compound & system & method & remark & nearest Cu neighbour distance from the Zn solute [angstrom] & Bader partial charge of the Zn impurity atom [e] & Voronoi volume V$_{V}$ of solute Zn [Å3] \\
\hline
Zn at the coincidence interface of Cu(111) with N-terminated TiN(111) & most stable site, one solute atom per 0.66 nm², matched at 4:3 surface cells, rotated by 30°, TiN strained by -2.4% and -2.4% & r2SCAN meta-GGA & an idealized interface, with no sites tried inside the TiN & 2.45 & 0.26 & 11.5 \\